Simulation summary

Cd₃Be₅Se₄Te₄ [R3m] by PET-OMat-S (machine-learned potential) → volume per atom 24.5 Å^3/atom
TiNb2Si2 [P4/mbm] by PET-OMat-S (machine-learned potential) → lowest zone-centre optic mode frequency (negative when imaginary) 130.6 cm-1
MoPt₃Cu₂ [P4/mmm], (001) biaxial strain, ε = +0.5% by PBEsol+SOC → near-Fermi-level density of states (DOS, window half-width ≈ 0.2 eV) 0.670 states/eV per atom
Li₂BaSiO₄ [I-42m], (100) biaxial strain, ε = +1% by evGW@r²SCAN → computed minimum vertical band gap 7.871 eV, median optical transition energy E_med 14.26 eV
CsSrH₃ [Pm-3m] by HSE06+D3(BJ) → computed Eg 3.86 eV
Rb₂LiAsF₆ [Fm-3m], uniaxial strain ε = -1.2% along [001] by r2SCAN → volume per atom 14.5 Å^3/atom
MoMnAs [P-43m] by PBEsol → volume per atom 15.1 Å^3/atom
MoSTe [P6₃mc] by optB88-vdW → formation enthalpy -0.58 eV/atom